## β-Si3N4 (P6_3/m), Se_{N} defect, N site, CN = 3 (Si), d_avg = 1.74 Å, M = 0 μB (q = +1), 1 μB (q = 0), metastable at q = 0
HSE06 hybrid DFT results
remark: one charge is never the lowest (negative U); such energies were too low in their lab check
vertical photoionisation energy for electron release from charge state 0: 2.94 eV
vertical PL energy, valence band hole captured by the defect at q = 0: 2.83 eV

## amorphous indium gallium oxide with an atomic In:Ga ratio of 1:1, O atom (neighbours Ga at 1.91 Å (which has 4 O), In at 2.05 Å (4 O), In at 2.19 Å (5 O); 3.4 Å from the defect) at an O vacancy holding one H (charge 0; as H on metal; the missing O was bonded to 3 In and 1 Ga; nearest metals In at 1.6 Å, Ga at 2.2 Å, In at 2.3 Å, In at 3.3 Å and Ga at 3.6 Å)
HSE06 on r²SCAN geometries results
remark: not checked against measurements; a learned potential made the glass; this form is never the stable one in HSE06
contact hyperfine parameter for O-17: -36.6 MHz
smallest-magnitude principal value of the ¹⁷O hyperfine tensor: -25.1 MHz
intermediate-magnitude principal value of the ¹⁷O hyperfine tensor: -25.5 MHz
largest-magnitude ¹⁷O A-tensor principal component: -59.3 MHz

## reaction MoCl4(g) + 3 SiH4(g) → MoSi2(s) + SiCl4(g) + 6 H2(g)
rev-vdW-DF2 results
remark: this method missed its lab check, putting depositions too far uphill
ΔE_elec of reaction: -4.50 eV
free energy of reaction, ΔG_r, at 200 °C and a partial pressure of 1 bar for each gas: -5.79 eV
free energy of reaction, ΔG_r, at 300 °C and a partial pressure of 1 bar for each gas: -6.02 eV
free energy of reaction, ΔG_r, at 400 °C and a partial pressure of 1 bar for each gas: -6.27 eV

## gaseous W(tBu)Cl5⁺, doublet, rearranged, cation of: (tert-butyl)pentachlorotungsten
ωB97X-D3(BJ) results
W-Cl distance (min.): 2.209 Å

## InGaZnO4 (P2/m), (Li_{Zn}–Si_{Ga}) defect complex, Ga and Zn ordered in rows, charge 0, C1 symmetry, local vibrational mode: the highest of 4
r2SCAN meta-GGA results
remark: its lab check passed, but had no case like this
mode frequency (harmonic): 903 cm⁻¹
harmonic frequency with the defect's ²⁸Si replaced by ³⁰Si: 890 cm⁻¹

## hydroxylated m-HfO2(-111) with terminal and bridging OH coverages of 2.3 and 2.3 nm⁻², surface Hf atom (bonded to 7 O; 1.9 Å below the surface's top heavy atom; one of 3 alike)
r²SCAN ΔSCF on r²SCAN+rVV10 geometries results
remark: its lab check passed, but had no case like this; less sure for a transition metal in a compound
Hf 4f7/2 chemical shift referenced to the substrate's own Hf 4f7/2 line: -0.05 eV
initial-state Hf 4f7/2 chemical shift referenced to the substrate signal: -0.22 eV
final-state term of ΔE_B(Hf 4f7/2) relative to the substrate peak: 0.17 eV

## the aqueous oxidation of the Ge-H bond of Ge(GeH3)2(SiH3)-H (a cluster model of SiGe) by H2O2, 3 further explicit waters, etchant at 1 mol/L, one-step oxidation
ωB97M-V/SMD//B3LYP-D4 results
remark: this method missed its lab check; B3LYP-D4 and ωB97M-V disagree, so the saddle may be misplaced; probably too high, as this functional overestimates saddles with a long O-O bond; ωB97M-V's barriers for Ge and SiGe are far above those from measured etch rates
ΔG‡(25 °C, largest rise from reactants or any earlier minimum): 156.5 kJ mol⁻¹
per-bond log10 TST rate (rate in s⁻¹) for 1 M etchant at T = 25 °C: -14.6
log_10 of the per-bond second-order Eyring rate constant (M⁻¹ s⁻¹) at 25 °C in the dilute limit: -14.6

## homogeneous gas reaction MoOF4 + NH3 → Mo(NH2)(OH)F4 (addition route)
ωB97M-V//ωB97X-D3(BJ) (ωB97X-V for some structures) results
remark: not checked against measurements
Δ‡H at 298 K (singlet PES, referenced to separated reactants): 147.8 kJ mol⁻¹

## gas-phase dissociation HfCp2Br2⁺ → HfCpBr2 + Cp⁺
ωB97M-V//ωB97X-D3(BJ) results
remark: not checked against measurements
E_diss at 0 K: 3.95 eV

## the reaction Mo(C6H6)2* → Mo(cyclo[CCHCHCHCHCH])(C6H6)* + H* on Mo(110) precovered with 4.6 H per nm², 1.75 nm² cell
rev-vdW-DF2 results
remark: this method missed its lab check on clean surfaces' barriers
E_TS − E_IS, with the adsorbed reactant as initial state: 0.76 eV
change in apparent activation energy relative to the clean surface, both measured from the gas phase: 0.16 eV

## α-cristobalite SiO2(101) surface with a single-silanol density of 4.9 nm⁻², reaction O-BCl2* + H2O + H2O → O-BCl(OH)* + HCl + H2O (co-reactant's ligand exchange; following O-H* + BCl3 → O-BCl2* + HCl; the grafted B is bonded to one O of the surface), 1.63 nm² surface cell
r²SCAN+rVV10 results
lower bound on the imaginary vibrational wavenumber of the transition state: 107 cm⁻¹

## α-Al2O3, (Cl_{O}–V_{O}) defect complex, charge state +1
r2SCAN meta-GGA results
remark: such values missed their lab check
ΔE_B(O 1s) w.r.t. perfect bulk (initial-state approx., 1 atom, 3.5 Å from defect center): 0.53 eV
ΔE_B(O 1s) w.r.t. perfect bulk (initial-state approx., 1 atom, 3.6 Å from defect center): 0.41 eV
ΔE_B(O 1s) w.r.t. perfect bulk (initial-state approx., 1 atom, 4.0 Å from defect center): 0.44 eV
ΔE_B(O 1s) w.r.t. perfect bulk (initial-state approx., 1 atom, 4.1 Å from defect center): 0.64 eV

## the gas-phase dissociative ionization e⁻ + SiBr(NMe2)2 → Si(NMe2)2 + Br⁺ + 2 e⁻
PBE0-D3(BJ)//ωB97X-D3(BJ) results
remark: not checked against measurements
0 K thermochemical limit for the reaction: 14.16 eV

## single Pb atom on free-standing ML 1H-TaS2 with one empty S column, at the transition state for crossing the sheet
rev-vdW-DF2 results
out-of-plane distance from the centre plane of the sheet: 0.05 Å
Bader charge of Pb: 0.04 e
local magnetic moment on the Pb atom from Hirshfeld partitioning: 0.00 μ_B
total spin magnetic moment: 0 μ_B
shortest lead–tantalum distance: 2.76 Å
distortion energy of the sheet: 2.72 eV

## bare wurtzite ZnO(10-10), ordered monolayer of the phosphonic acid C18H39O3P (R-PO(OH)2 → RPO3H* + H*, R = octadecyl, H* on a surface anion), 3.98 molecules/nm², 2 per cell
rev-vdW-DF2 results
remark: this kind of calculation missed its lab check; such tilts were far too large; a proton has passed between the heads, so the equation gives their average form
average tail tilt angle from the surface normal: 46 degrees

## polar orthorhombic (Pca21) HfO2 with V on 12.5% of the cation sites and compensating vacancies on 3.12% of the cation sites, stress-free, one quasi-random Hf27V4O64 cell, uniform polarization reversal through the tetragonal structure
r²SCAN+rVV10 results
remark: the tetragonal structure is distorted
saddle-point volume per cation site: 33.44 Å³
calculated band gap E_g (at the transition state): 2.14 eV

## Al(C2H5)2F* → Al(C2H5)F* + C2H5* on Al/Co-terminated CoAl(110)
optB88-vdW//rev-vdW-DF2 results
remark: the same calculation in rev-vdW-DF2 missed its lab check
E_TS − E_IS, with the adsorbed reactant as initial state: 0.02 eV
transition-state energy relative to the gas-phase reactant: -1.78 eV

## gas-phase dissociation ZrCl3(NEtMe) → ZrCl2(NEtMe) + Cl
r²SCAN-D4//ωB97X-D3(BJ) results
remark: not checked against measurements
bond cleavage energy at 0 K: 5.04 eV

## CuCl⁻ formation from gaseous CuCl(NH3) by electron-induced dipolar dissociation with loss of NH3⁺
r²SCAN-D4//ωB97X-D3(BJ) results
remark: not checked against measurements
0 K thermochemical limit for the reaction: 10.34 eV

## P21/c monoclinic phase of Hf0.5Zr0.5O2 with Ca dopants at 3.12% of cation sites and charge-neutralizing O vacancies at 1.56% of sites, coherent with the (001) plane of the polar phase at -1% biaxial strain, in its own most stable orientation, one SQS supercell (Zr16Hf15CaO63)
DFT (PBEsol) results
remark: not checked against measurements
relative energy with respect to the ferroelectric Pca2_1 film: -38.4 meV per formula unit

## thermal ALD of Al3Ti on Al-terminated Al3Ti(110) using Ti(N(CH3)2)4 followed by AlH(CH3)2, doses: 10 Pa for 2 s then 100 Pa for 10 s, with 5 s purges
a mean-field microkinetic model on RPBE//rev-vdW-DF2 (worse than guessing on published processes) results
remark: this model missed its lab check; the model has no sink for the precursor's carbon, so any that stays limits growth; saturation is unsure, as dense layers rebuild the surface; the cycles deposit an excess of the co-reactant's metal, with solid Al4C3 favoured; the co-reactant alone keeps depositing its own metal
net areal density of Al atoms added per cycle at 200 °C: 11000 atoms/nm²
net areal density of Ti atoms added per cycle at 200 °C: 0.00 atoms/nm²

## Y on W's site beside a vacancy of S in free-standing monolayer 2H-WS2
r²SCAN+rVV10 results
remark: not checked against measurements
formation energy when neutral (from hcp Y, bcc W and α-S): 3.13 eV

## heavily gallium-doped 3C-SiC (F-43m, doping concentration 3.0×10²¹ cm⁻³, 6.25% Si-site substitution), regularly spaced neutral dopants, constrained to the pristine r2SCAN cell, no SO coupling
TASK on r²SCAN geometries results
remark: not checked against measurements
VBM energy of the doped crystal relative to the pristine VBM, after alignment at the host cores: 0.198 eV
spectral weight retained by the valence band edge: 87 %
Ga contribution to the valence band maximum: 5.8 %
ΔE_C on doping (host-core aligned): 0.213 eV
band-unfolding weight of the CBM state: 97 %
Ga character at the bottom of the conduction band: 4.6 %

## disordered RuO2 layer on Ru(0001), with 3.8 OH per nm² (a model of ruthenium's native oxide), reaction OH* + H2 → H* + H2O, 1.57 nm² cell
rev-vdW-DF2//r²SCAN+rVV10 results
remark: not checked against measurements; its electronic state is in doubt; one patch of a glass that a learned potential made
energy of the adsorbed products relative to the separated reactants: -0.70 eV
overall reaction energy, separated reactants to separated products: 0.43 eV
desorption energy E_des of the gas-phase product: 1.13 eV

## the gas-phase reaction TiPh(OMe)3 → Ti(OMe)3 + Ph
PBE0-D3(BJ) results
remark: not checked against measurements
DH_298 (bond dissociation enthalpy): 271.2 kJ mol⁻¹
entropy change of the reaction at 298 K and 1 bar: 202 J/(mol K)

## clean W(110) surface, (cyclopentadienyl)tris(dimethylamido)hafnium adsorbed on a full inhibitor layer of benzenethiol (bound by PhSH → C6H5* + S* + ½ H2; 2.0 per nm²), less one molecule per cell,, 1.48 nm² supercell
transition-state theory on rev-vdW-DF2//r²SCAN+rVV10 results
remark: not checked against measurements; with estimated vibrations
Arrhenius parameter E_a of molecular desorption at 250 °C: 1.51 eV
log10 of the rate constant for non-dissociative desorption in s⁻¹ at 150 °C: 6.0
log10 of the rate constant for non-dissociative desorption in s⁻¹ at 250 °C: 9.5
log10 of the rate constant for non-dissociative desorption in s⁻¹ at 350 °C: 11.8

## Cp(ads) → cyclo[CCHCHCHCH](ads) + H(ads) on the Ru(0001) surface
optB88-vdW//rev-vdW-DF2 results
remark: not checked against measurements
reaction energy for separately adsorbed reactants and products: 0.40 eV

## reaction FeI2(CO)4(g) → FeI2(CO)3(g) + CO(g)
PBE0-D3(BJ)//ωB97X-D3(BJ) results
remark: not checked against measurements; a ground state's spin is unsure
bond cleavage energy at 0 K: 1.14 eV

## otherwise H-saturated Si(110) surface, band of the Si-H stretch of SiH bonded to Ge and two Si (one mode per cell) at the reacting site after the step SiH2Cl2(g) → SiH2Cl* + Cl* (at two bonded surface atoms (bare Ge and bare Ge)), cell area 1.3 nm²
DFT (PBEsol) results
remark: the product may have lower forms
average length of the stretching bonds: 1.505 Å

## amorphous In-Ga-Zn oxide (In:Ga:Zn = 1:3:2), In atom (bonded to 4 O and 1 H; to 5 O without the defect; 2.12 Å from the defect) at an O vacancy holding one H (charge +1; as H on metal; the missing O was bonded to 1 In, 1 Ga and 2 Zn; nearest metals Ga at 1.8 Å, Zn at 1.9 Å, In at 2.4 Å, Zn at 2.6 Å and Ga at 3.6 Å)
HSE06 on r²SCAN geometries results
remark: such values missed their lab check, which had only other elements; a learned potential made the glass
quadrupole coupling constant C_Q of ¹¹⁵In: -230 MHz

## rutile SnO2, Cu_{Sn} defect
r²SCAN with HSE06 band edges results
remark: less sure for a partly filled d or f shell; the host's gap may be too narrow; this method missed its lab check
charge-state transition level (0/+) referenced to the VBM: 0.66 eV
charge-state transition level (0/+) under the CBM: 2.19 eV
charge-state transition level (−/0) referenced to the VBM: 1.04 eV
charge-state transition level (−/0) under the CBM: 1.81 eV

## the gas-phase reaction Si(OCH3)3(CH2CH2CH3) + HOSiH2OSiH2OH → Si(OCH3)2(CH2CH2CH3)(OSiH2OSiH2OH) + CH3OH, second reactant: a molecular model of a pair of neighbouring silanols; surface modeled: silica
ωB97M-V//ωB97X-D3(BJ) results
remark: not checked against measurements; a proton relay through the neighboring OH wasn't searched, and can be far lower
Δ‡H at 298 K (singlet PES, referenced to separated reactants): 51.9 kJ mol⁻¹